First-principles data

When an isolated neutral Cu–Ta atom pair (pair energy minus the sum of the isolated-atom energies, lowest state found) is calculated with scalar-relativistic ωB97M-V (remark: not checked against measurements), the interaction energy at a separation of 0.35 Å is 7516.8 eV, the interaction energy at a separation of 0.4 Å is 5054.5 eV, the interaction energy at a separation of 0.45 Å is 3521.8 eV, the interaction energy at a separation of 0.5 Å is 2522.2 eV, the interaction energy at a separation of 0.6 Å is 1348.6 eV and the interaction energy at a separation of 0.7 Å is 729.3 eV.
When an isolated neutral Re–Bi atom pair (pair energy minus the sum of the isolated-atom energies, lowest state found) is calculated with scalar-relativistic MP2 (remark: not checked against measurements; lacks spin-orbit coupling, which matters here), the interaction energy at a separation of 1.2 Å is 156.9 eV, the interaction energy at a separation of 1.3 Å is 103.4 eV, the interaction energy at a separation of 1.4 Å is 68.47 eV, the interaction energy at a separation of 1.5 Å is 45.68 eV, the interaction energy at a separation of 1.6 Å is 30.18 eV and the interaction energy at a separation of 1.8 Å is 11.21 eV.
We ran scalar-relativistic Hartree-Fock on an isolated neutral Ti–Xe atom pair (pair energy minus the sum of the isolated-atom energies, lowest state found) (remark: not checked against measurements) and found that its interaction energy at a separation of 1.2 Å is 91.76 eV, its interaction energy at a separation of 1.3 Å is 65.44 eV, its interaction energy at a separation of 1.4 Å is 46.84 eV, its interaction energy at a separation of 1.5 Å is 34.06 eV, its interaction energy at a separation of 1.6 Å is 25.00 eV and its interaction energy at a separation of 1.8 Å is 13.47 eV.
When an isolated pair of neutral Se and Y atoms (lowest electronic state found, relative to the separate atoms) is calculated with scalar-relativistic LDA (remark: not checked against measurements), the interaction energy at a separation of 0.7 Å is 640.8 eV, the interaction energy at a separation of 0.8 Å is 392.1 eV, the interaction energy at a separation of 0.9 Å is 252.1 eV, the interaction energy at a separation of 1 Å is 165.7 eV, the interaction energy at a separation of 1.1 Å is 109.1 eV and the interaction energy at a separation of 1.2 Å is 71.93 eV.
We ran scalar-relativistic r2SCAN on an isolated neutral Mg–Sn atom pair (pair energy minus the sum of the isolated-atom energies, lowest state found) (remark: not checked against measurements) and found that its interaction energy at a separation of 0.2 Å is 10710.6 eV, its interaction energy at a separation of 0.25 Å is 6592.1 eV, its interaction energy at a separation of 0.3 Å is 4369.4 eV, its interaction energy at a separation of 0.35 Å is 3047.9 eV, its interaction energy at a separation of 0.4 Å is 2165.0 eV and its interaction energy at a separation of 0.45 Å is 1557.3 eV.
When an isolated pair of neutral Ge and Br atoms (lowest electronic state found, relative to the separate atoms) is calculated with scalar-relativistic r2SCAN (remark: not checked against measurements), the interaction energy at a separation of 1.2 Å is 52.42 eV, the interaction energy at a separation of 1.3 Å is 33.52 eV, the interaction energy at a separation of 1.4 Å is 20.74 eV, the interaction energy at a separation of 1.5 Å is 12.09 eV, the interaction energy at a separation of 1.6 Å is 6.278 eV and the interaction energy at a separation of 1.8 Å is -0.137 eV.
We ran scalar-relativistic r2SCAN on an isolated neutral Rb–Rh atom pair (pair energy minus the sum of the isolated-atom energies, lowest state found) (remark: not checked against measurements) and found that its interaction energy at a separation of 0.3 Å is 10081.5 eV, its interaction energy at a separation of 0.35 Å is 6804.6 eV, its interaction energy at a separation of 0.4 Å is 4834.9 eV, its interaction energy at a separation of 0.45 Å is 3415.3 eV, its interaction energy at a separation of 0.5 Å is 2443.6 eV and its interaction energy at a separation of 0.6 Å is 1359.4 eV.
When an isolated pair of neutral Zn and Ir atoms (lowest electronic state found, relative to the separate atoms) is calculated with scalar-relativistic CCSD(T) (remark: not checked against measurements; lacks spin-orbit coupling, which matters here), the interaction energy at a separation of 1 Å is 169.3 eV, the interaction energy at a separation of 1.1 Å is 105.7 eV, the interaction energy at a separation of 1.2 Å is 66.78 eV, the interaction energy at a separation of 1.4 Å is 26.91 eV, the interaction energy at a separation of 1.5 Å is 16.87 eV and the interaction energy at a separation of 2 Å is 0.610 eV.
We ran scalar-relativistic CCSD(T) on an isolated pair of neutral Sc and Rb atoms (lowest electronic state found, relative to the separate atoms) (remark: not checked against measurements) and found that its interaction energy at a separation of 0.9 Å is 209.6 eV, its interaction energy at a separation of 1 Å is 138.6 eV, its interaction energy at a separation of 1.1 Å is 94.92 eV, its interaction energy at a separation of 1.2 Å is 65.90 eV, its interaction energy at a separation of 1.3 Å is 46.23 eV and its interaction energy at a separation of 1.4 Å is 32.77 eV.
When an isolated neutral Cl–Te atom pair (pair energy minus the sum of the isolated-atom energies, lowest state found) is calculated with scalar-relativistic LDA (remark: not checked against measurements), the interaction energy at a separation of 2 Å is -2.570 eV and the interaction energy at a separation of 2.2 Å is -3.630 eV.
When an isolated neutral Mn–Ba atom pair (pair energy minus the sum of the isolated-atom energies, lowest state found) is calculated with scalar-relativistic r2SCAN (remark: not checked against measurements), the interaction energy at a separation of 0.7 Å is 654.4 eV, the interaction energy at a separation of 0.8 Å is 402.3 eV, the interaction energy at a separation of 0.9 Å is 246.2 eV, the interaction energy at a separation of 1 Å is 151.1 eV, the interaction energy at a separation of 1.1 Å is 95.32 eV and the interaction energy at a separation of 1.2 Å is 61.53 eV.
When an isolated neutral Ru–Re atom pair (pair energy minus the sum of the isolated-atom energies, lowest state found) is calculated with scalar-relativistic LDA (remark: not checked against measurements), the interaction energy at a separation of 0.8 Å is 646.5 eV, the interaction energy at a separation of 0.9 Å is 377.6 eV and the interaction energy at a separation of 1 Å is 222.7 eV.
When an isolated neutral Ca–Sr atom pair (pair energy minus the sum of the isolated-atom energies, lowest state found) is calculated with scalar-relativistic r2SCAN (remark: not checked against measurements), the interaction energy at a separation of 0.25 Å is 8216.8 eV, the interaction energy at a separation of 0.3 Å is 5394.9 eV, the interaction energy at a separation of 0.35 Å is 3760.4 eV, the interaction energy at a separation of 0.4 Å is 2635.8 eV, the interaction energy at a separation of 0.45 Å is 1865.4 eV and the interaction energy at a separation of 0.5 Å is 1363.1 eV.
When an isolated neutral I–Pt atom pair (pair energy minus the sum of the isolated-atom energies, lowest state found) is calculated with scalar-relativistic r2SCAN (remark: not checked against measurements), the interaction energy at a separation of 0.9 Å is 529.3 eV, the interaction energy at a separation of 1 Å is 335.1 eV and the interaction energy at a separation of 1.1 Å is 213.1 eV.
We ran scalar-relativistic LDA on an isolated pair of neutral Cu and Ba atoms (lowest electronic state found, relative to the separate atoms) (remark: not checked against measurements) and found that its interaction energy at a separation of 0.7 Å is 731.7 eV, its interaction energy at a separation of 0.8 Å is 434.2 eV, its interaction energy at a separation of 0.9 Å is 258.1 eV, its interaction energy at a separation of 1 Å is 156.2 eV, its interaction energy at a separation of 1.1 Å is 96.88 eV and its interaction energy at a separation of 1.2 Å is 61.26 eV.
We ran scalar-relativistic ωB97M-V on an isolated neutral Ne–Ba atom pair (pair energy minus the sum of the isolated-atom energies, lowest state found) (remark: not checked against measurements) and found that its interaction energy at a separation of 2 Å is 2.343 eV, its interaction energy at a separation of 2.2 Å is 1.113 eV, its interaction energy at a separation of 2.4 Å is 0.557 eV, its interaction energy at a separation of 2.6 Å is 0.309 eV, its interaction energy at a separation of 2.8 Å is 0.194 eV and its interaction energy at a separation of 3 Å is 0.131 eV.
When an isolated neutral B–Ta atom pair (pair energy minus the sum of the isolated-atom energies, lowest state found) is calculated with scalar-relativistic LDA (remark: not checked against measurements), the interaction energy at a separation of 0.45 Å is 776.8 eV, the interaction energy at a separation of 0.5 Å is 564.3 eV and the interaction energy at a separation of 0.6 Å is 314.9 eV.
We ran scalar-relativistic MP2 on an isolated neutral Ti–Co atom pair (pair energy minus the sum of the isolated-atom energies, lowest state found) (remark: not checked against measurements) and found that its interaction energy at a separation of 0.6 Å is 535.4 eV, its interaction energy at a separation of 0.7 Å is 282.8 eV, its interaction energy at a separation of 0.8 Å is 156.8 eV, its interaction energy at a separation of 0.9 Å is 88.70 eV and its interaction energy at a separation of 1 Å is 48.39 eV.
When an isolated Bi⁰–Bi⁰ atom pair (pair energy minus the sum of the isolated-atom energies, lowest state found) is calculated with scalar-relativistic r2SCAN (remark: not checked against measurements; lacks spin-orbit coupling, which matters here), the interaction energy at a separation of 2 Å is 5.014 eV, the interaction energy at a separation of 2.2 Å is 0.304 eV, the interaction energy at a separation of 2.4 Å is -1.635 eV and the interaction energy at a separation of 2.6 Å is -2.161 eV.
We ran scalar-relativistic ωB97M-V on an isolated neutral Na–P atom pair (pair energy minus the sum of the isolated-atom energies, lowest state found) (remark: not checked against measurements) and found that its interaction energy at a separation of 0.35 Å is 1090.1 eV, its interaction energy at a separation of 0.4 Å is 795.0 eV, its interaction energy at a separation of 0.45 Å is 605.0 eV, its interaction energy at a separation of 0.5 Å is 476.1 eV, its interaction energy at a separation of 0.6 Å is 278.3 eV and its interaction energy at a separation of 0.7 Å is 160.8 eV.
We ran scalar-relativistic r2SCAN on an isolated pair of neutral Zn and Sn atoms (lowest electronic state found, relative to the separate atoms) (remark: not checked against measurements) and found that its interaction energy at a separation of 1.3 Å is 42.15 eV, its interaction energy at a separation of 1.4 Å is 27.07 eV, its interaction energy at a separation of 1.5 Å is 17.40 eV, its interaction energy at a separation of 1.6 Å is 11.09 eV, its interaction energy at a separation of 1.8 Å is 4.134 eV and its interaction energy at a separation of 2 Å is 1.042 eV.
We ran scalar-relativistic Hartree-Fock on an isolated neutral Rb–Re atom pair (pair energy minus the sum of the isolated-atom energies, lowest state found) (remark: not checked against measurements; lacks spin-orbit coupling, which matters here) and found that its interaction energy at a separation of 1.1 Å is 152.9 eV, its interaction energy at a separation of 1.2 Å is 101.0 eV, its interaction energy at a separation of 1.3 Å is 68.30 eV, its interaction energy at a separation of 1.4 Å is 47.10 eV, its interaction energy at a separation of 1.5 Å is 32.85 eV and its interaction energy at a separation of 1.6 Å is 23.21 eV.
When an isolated neutral Ti–Sn atom pair (pair energy minus the sum of the isolated-atom energies, lowest state found) is calculated with scalar-relativistic ωB97M-V (remark: not checked against measurements), the interaction energy at a separation of 2 Å is 2.037 eV, the interaction energy at a separation of 2.2 Å is 0.059 eV and the interaction energy at a separation of 2.4 Å is -1.013 eV.
We ran scalar-relativistic ωB97M-V on an isolated pair of neutral Al and Ge atoms (lowest electronic state found, relative to the separate atoms) (remark: not checked against measurements) and found that its interaction energy at a separation of 0.5 Å is 828.9 eV, its interaction energy at a separation of 0.6 Å is 485.8 eV, its interaction energy at a separation of 0.7 Å is 281.9 eV, its interaction energy at a separation of 0.8 Å is 166.4 eV, its interaction energy at a separation of 0.9 Å is 102.5 eV and its interaction energy at a separation of 1 Å is 66.04 eV.
We ran scalar-relativistic Hartree-Fock on an isolated neutral Y–W atom pair (pair energy minus the sum of the isolated-atom energies, lowest state found) (remark: not checked against measurements; lacks spin-orbit coupling, which matters here) and found that its interaction energy at a separation of 1.8 Å is 7.246 eV, its interaction energy at a separation of 2 Å is 3.652 eV and its interaction energy at a separation of 2.2 Å is 2.150 eV.
We ran scalar-relativistic Hartree-Fock on an isolated pair of neutral Ne and Au atoms (lowest electronic state found, relative to the separate atoms) (remark: not checked against measurements) and found that its interaction energy at a separation of 0.25 Å is 7585.8 eV, its interaction energy at a separation of 0.3 Å is 4856.8 eV, its interaction energy at a separation of 0.35 Å is 3261.8 eV, its interaction energy at a separation of 0.4 Å is 2281.0 eV, its interaction energy at a separation of 0.45 Å is 1637.2 eV and its interaction energy at a separation of 0.5 Å is 1193.5 eV.
We ran scalar-relativistic MP2 on an isolated neutral Zr–Ta atom pair (pair energy minus the sum of the isolated-atom energies, lowest state found) (remark: not checked against measurements) and found that its interaction energy at a separation of 0.9 Å is 352.9 eV and its interaction energy at a separation of 1 Å is 213.5 eV.
When an isolated neutral As–Hg atom pair (pair energy minus the sum of the isolated-atom energies, lowest state found) is calculated with scalar-relativistic CCSD(T) (remark: not checked against measurements), the interaction energy at a separation of 1.1 Å is 140.3 eV, the interaction energy at a separation of 1.2 Å is 89.02 eV, the interaction energy at a separation of 1.3 Å is 57.10 eV, the interaction energy at a separation of 1.4 Å is 36.92 eV, the interaction energy at a separation of 1.5 Å is 23.98 eV and the interaction energy at a separation of 1.6 Å is 15.58 eV.
When an isolated pair of neutral Ne and P atoms (lowest electronic state found, relative to the separate atoms) is calculated with scalar-relativistic r2SCAN (remark: not checked against measurements), the interaction energy at a separation of 2.4 Å is 0.424 eV, the interaction energy at a separation of 2.6 Å is 0.209 eV, the interaction energy at a separation of 2.8 Å is 0.097 eV and the interaction energy at a separation of 3 Å is 0.041 eV.
We ran scalar-relativistic ωB97M-V on an isolated neutral Mg–Cd atom pair (pair energy minus the sum of the isolated-atom energies, lowest state found) (remark: not checked against measurements) and found that its interaction energy at a separation of 3 Å is 0.098 eV.
When an isolated pair of neutral Rh and Au atoms (lowest electronic state found, relative to the separate atoms) is calculated with scalar-relativistic Hartree-Fock (remark: not checked against measurements), the interaction energy at a separation of 0.9 Å is 439.3 eV, the interaction energy at a separation of 1 Å is 270.9 eV, the interaction energy at a separation of 1.1 Å is 171.8 eV, the interaction energy at a separation of 1.2 Å is 111.2 eV, the interaction energy at a separation of 1.3 Å is 72.95 eV and the interaction energy at a separation of 1.4 Å is 48.55 eV.
When an isolated neutral B–Ne atom pair (pair energy minus the sum of the isolated-atom energies, lowest state found) is calculated with scalar-relativistic LDA (remark: not checked against measurements), the interaction energy at a separation of 0.05 Å is 10371.0 eV, the interaction energy at a separation of 0.07 Å is 6647.0 eV, the interaction energy at a separation of 0.1 Å is 3989.3 eV, the interaction energy at a separation of 0.125 Å is 2811.9 eV, the interaction energy at a separation of 0.15 Å is 2066.8 eV and the interaction energy at a separation of 0.2 Å is 1220.2 eV.